Simulation summary

r²SCAN+rVV10 predicts that an unsupported 5-cation-layer slab model of the rutile (P42/mnm) TiO2 (101) surface (bare) (remark: not checked against measurements) has an average bond distance in metal layer 1 counting inward from the surface (mean of top and bottom) of 1.879 Å, an average bond distance in metal layer 2 counting inward from the surface (mean of top and bottom) of 1.945 Å and an average bond distance in metal layer 3 counting inward from the surface (mean of top and bottom) of 1.949 Å. r²SCAN+rVV10 gives a free-standing (111) film of 2 cation layers cut from monoclinic (P21/c) HfO2 (bare) (remark: not checked against measurements) an average bond distance in metal layer 1 counting inward from the surface (mean of top and bottom) of 2.098 Å. r²SCAN+rVV10 gives a free-standing (101) film of 5 cation layers cut from tetragonal (P42/nmc) ZrO2 (indexed on a 3.6 × 3.6 × 5.2 Å cell, with 1 × (3 O replaced by 2 N) on each face per 45 Å² cell) (remark: not checked against measurements; it may have no barrier to the lower form; only metastable) a mean nearest-neighbor cation–anion distance in cation layer 1 from the face with higher E_vac of 2.128 Å, a mean nearest-neighbor cation–anion distance in cation layer 2 from the face with higher E_vac of 2.164 Å, a mean nearest-neighbor cation–anion distance in cation layer 3 from the face with higher E_vac of 2.145 Å, a mean nearest-neighbor cation–anion distance in cation layer 4 from the face with higher E_vac of 2.160 Å and a mean nearest-neighbor cation–anion distance in cation layer 5 from the face with higher E_vac of 2.120 Å. r²SCAN+rVV10 predicts that a free-standing Hf0.5Zr0.5O2 slab (parent phase: polar orthorhombic Pca21, orientation: (111), cation layers: 5) (polar axis c, Hf and Zr in alternate planes, with 1 × (O replaced by 2 F) on each face per 45 Å² cell) (remark: not checked against measurements) has a ⟨d_bond⟩ in cation layer 1 from the P+ face of 2.104 Å, a ⟨d_bond⟩ in cation layer 2 from the P+ face of 2.132 Å, a ⟨d_bond⟩ in cation layer 3 from the P+ face of 2.128 Å, a ⟨d_bond⟩ in cation layer 4 from the P+ face of 2.128 Å and a ⟨d_bond⟩ in cation layer 5 from the P+ face of 2.103 Å. r²SCAN+rVV10 gives an unsupported (110) thin film of fluorite-structured CeO2 (Fm-3m) with 8 cation layers (with 1 × (O replaced by 2 F) on each face per 42 Å² cell) (remark: not checked against measurements) an average bond distance in metal layer 1 counting inward from the surface (mean of top and bottom) of 2.259 Å, an average bond distance in metal layer 2 counting inward from the surface (mean of top and bottom) of 2.343 Å, an average bond distance in metal layer 3 counting inward from the surface (mean of top and bottom) of 2.350 Å and an average bond distance in metal layer 4 counting inward from the surface (mean of top and bottom) of 2.350 Å. r²SCAN+rVV10 gives an unsupported 4-cation-layer slab model of the rutile (P42/mnm) GeO2 (110) surface (2×1 cell, with 4 H2O taken up on each face per 36 Å² cell) (remark: not checked against measurements) an average bond distance in metal layer 1 counting inward from the surface (mean of top and bottom) of 1.890 Å and an average bond distance in metal layer 2 counting inward from the surface (mean of top and bottom) of 1.887 Å. r²SCAN+rVV10 gives a freestanding (110)-oriented film of rocksalt MgO (Fm-3m, 7 cation layers thick) (bare) (remark: not checked against measurements) an average bond distance in metal layer 1 counting inward from the surface (mean of top and bottom) of 2.038 Å, an average bond distance in metal layer 2 counting inward from the surface (mean of top and bottom) of 2.077 Å, an average bond distance in metal layer 3 counting inward from the surface (mean of top and bottom) of 2.096 Å and an average bond distance in metal layer 4 counting inward from the surface (mean of top and bottom) of 2.091 Å. r²SCAN+rVV10 predicts that a β-Ga2O3(001) slab in vacuum (6 cation layers, bulk space group C2/m) (indexed on a 12.2 × 3.0 × 5.8 Å cell, 2×1 cell, with 1 × (O replaced by 2 Cl) on each face per 37 Å² cell) (remark: not checked against measurements) has an average bond distance in metal layer 1 counting inward from the surface (mean of top and bottom) of 1.998 Å, an average bond distance in metal layer 2 counting inward from the surface (mean of top and bottom) of 1.931 Å and an average bond distance in metal layer 3 counting inward from the surface (mean of top and bottom) of 1.930 Å. r²SCAN+rVV10 predicts that a free-standing (0001) film of 7 cation layers cut from wurtzite (P63mc) AlN (bare) (remark: not checked against measurements; it may have no barrier to the lower form; only metastable) has a ⟨d_bond⟩ in cation layer 1 from the P+ face of 1.867 Å, a ⟨d_bond⟩ in cation layer 2 from the P+ face of 1.879 Å, a ⟨d_bond⟩ in cation layer 3 from the P+ face of 1.877 Å, a ⟨d_bond⟩ in cation layer 4 from the P+ face of 1.876 Å, a ⟨d_bond⟩ in cation layer 5 from the P+ face of 1.876 Å and a ⟨d_bond⟩ in cation layer 6 from the P+ face of 1.868 Å. r²SCAN+rVV10 predicts that a free-standing (100) film of 8 cation layers cut from body-centred tetragonal (P42/mnm) ZnO (indexed on a 5.5 × 5.5 × 3.3 Å cell, bare) (remark: not checked against measurements) has an average bond distance in metal layer 1 counting inward from the surface (mean of top and bottom) of 1.918 Å, an average bond distance in metal layer 2 counting inward from the surface (mean of top and bottom) of 1.961 Å, an average bond distance in metal layer 3 counting inward from the surface (mean of top and bottom) of 1.966 Å and an average bond distance in metal layer 4 counting inward from the surface (mean of top and bottom) of 1.967 Å.